Simulation summary

| crystal | symmetry | theory | theoretical band gap [eV] |
|---|---|---|---|
| SbTeBr | Pnma, #62 | HSE06 | 1.47 |